First-principles data

1. amorphous HfO2 with 6.7×10¹⁴ F atoms/cm², ligand transfer F* + AlCl2(CH3) → Cl* + AlFCl(CH3), which hands Cl to a top Hf atom (originally bonded to 5 F and 1 O), cell area 1.19 nm²: RPBE//r2SCAN+rVV10 (remark: r2SCAN+rVV10 missed its lab check on barriers; a higher saddle may lie on the way; one patch of a glass that a learned potential made; the surface is metastable, as it has a lower form; this method's largest rise lies between other states) activation energy from the adsorbed state 0.38 eV, TS energy relative to separated reactants -0.49 eV, reverse activation energy from the adsorbed products 0.35 eV, max_(i<j) (Ej − Ei) along the reaction path, including desorption 0.93 eV
2. low-density amorphous InGaZnO4 (5.24 g/cm³), Zn atom (bonded to 4 O; 3.55 Å from the defect) at an O vacancy holding two H (charge 0; as two H on metals; the missing O was bonded to 2 Ga and 1 Zn; nearest metals Zn at 1.7 Å, Ga at 2.0 Å, Ga at 2.7 Å, Zn at 2.8 Å and Zn at 3.5 Å): r²SCAN (remark: not checked against measurements; a learned potential made the glass; includes a lasting rearrangement of the glass; with the core hole its sign may differ) initial-state ΔBE(Zn 1s) vs. the Zn mean in the defect-free film 0.18 eV, defect-induced initial-state shift in the Zn 1s binding energy of the same atom 0.23 eV
3. bare Ru(0001), reaction HfCp(NMe2)3 → C11H22HfN3* + H* (by C-H scission; HfCp(NMe2)3 = (cyclopentadienyl)tris(dimethylamido)hafnium) at a full inhibitor layer of trimethylamine (bound by NMe3 → C3H8N* + ½ H2; 3.2 per nm²), less one molecule per cell,, 1.57 nm² cell, gas at 10 Pa: transition-state theory on rev-vdW-DF2//r2SCAN+rVV10 (remark: not checked against measurements; with estimated vibrations) Arrhenius activation energy Ea with the adsorbed state as initial state, T = 250 °C 0.35 eV, log10 of the rate constant from the adsorbed state in s⁻¹ at 250 °C 5.0, decadic logarithm of the reverse reaction rate constant, k in s⁻¹, at 250 °C 7.6, log10 of the reaction probability at 250 °C -6.7
4. amorphous InGaZnO_x (In/Ga/Zn molar ratio 1/3/2), O atom (bonded to 1 In and 2 Ga; 2.93 Å from the defect) at interstitial H (charge +1; as a hydroxyl; nearest metals Ga at 2.4 Å, Zn at 2.5 Å, Ga at 2.9 Å, In at 3.0 Å and In at 3.0 Å): r²SCAN (remark: such values missed their lab check; a learned potential made the glass) electric quadrupole coupling constant C_Q of the O-17 nucleus 5.54 MHz, quadrupolar asymmetry parameter ηQ 0.33
5. gas-phase dissociative ionization e⁻ + W(iPr)Cl5 → W(iPr)Cl4⁺ + Cl + 2 e⁻: ωB97M-V//ωB97X-D3(BJ) (remark: not checked against measurements; a ground state's spin is unsure) 0 K thermochemical limit for the reaction 9.91 eV
6. Ge:Hf0.5Zr0.5O2 in the antipolar Pbca phase, 6.25 cation% Ge, coherent with the (001) plane of the polar phase at +3% biaxial strain, in its own most stable orientation, one SQS supercell (Hf15Zr15Ge2O64): r²SCAN (remark: not checked against measurements) relative energy ΔE (vs. monoclinic film) 147.0 meV per formula unit
7. gas-phase dissociative ionization e⁻ + GaMe2(NiPr2) → GaMe(NiPr2) + CH3⁺ + 2 e⁻: B2GP-PLYP-D3(BJ)//ωB97X-D3(BJ) (remark: not checked against measurements) 0 K thermochemical limit for the reaction 12.99 eV
8. H2S/diamond(100)-2×1 (bare, symmetric dimers), not dissociated, surface concentration 0.99E14 cm-2: RPBE-D3//r2SCAN+rVV10 (remark: the same calculation in r2SCAN+rVV10 missed its lab check; at best metastable, as a reacted form is lower in r2SCAN+rVV10) adsorbate binding energy Eb (more negative = stronger binding) -0.22 eV
9. gas-phase dissociative electron attachment e⁻ + SiMe2(NC4H8) → SiMe(NC4H8)⁻ + CH3, ligand: pyrrolidino: CCSD(T)//ωB97X-D3(BJ) (remark: not checked against measurements) 0 K thermochemical limit for the reaction 2.09 eV
10. Pt in place of one Si atom 0.4 Å below the Si-terminated TaSi2(10-12) surface: BEEF-vdW on rescaled rev-vdW-DF2 geometries (remark: the same calculation in rev-vdW-DF2 missed its lab check on pure metals) substitution energy of Pt for Si relative to bulk Pt and bulk Si 0.25 eV, impurity segregation energy, E(this site) − E(same site type 4.2 Å deep) -0.78 eV
11. CuAu-ordered Ga0.5Al0.5As, molybdenum interstitial defect (Mo_i), alloy with ordered site occupancies: r²SCAN (remark: the spin is unsure; a lower state may be missing) number of unpaired spins in charge state +2 2, number of unpaired spins in charge state +1 1, number of unpaired spins in charge state 0 0.0, m_loc(Mo), q = +2, PAW-sphere projection 1.43 μB, m_loc(Mo), q = +1, PAW-sphere projection 0.70 μB
12. TiN (Fm-3m), A step (close-packed, with a square microfacet) on the N-ended (111) surface, unreconstructed, one layer high, from the vicinal (112) surface with terraces 6.9 Å wide, second lowest-energy edge termination in PBEsol at midway chemical potentials, whose least coordinated atom is Ti with 3 neighbours, with 1.3 fewer N atoms per period than the crystal and its terraces would have: RPBE on rescaled PBEsol geometries (remark: such dipoles came out smaller than the few measured ones) step dipole moment per repeat unit (positive when it reduces the work function) 1.809 D